crystal & symmetry & functional & result \\
\hline
trigonal La2PBr2 & P-3m1 & r2SCAN+rVV10 & theoretical band gap E_g of an isolated single layer 0.00 eV \\
orthorhombic RbKO2 & Pmmn & DFT-r2SCAN & formation energy per atom -1.15 eV atom⁻¹ \\